First-principles data

We ran PBEsol on Au₇Zn (space group Fm-3m) and found that its mean density of states in a window of roughly ±0.4 eV centred on EF is 0.309 states/eV per atom.
We ran vdW-DF2 on substitutional antimony on the tellurium site in CdFr₂Te₂ (space group Ibam) (1 out of 12) (remark: doubtful) and found that its computed largest Eg near the Fermi energy is 0.925 eV.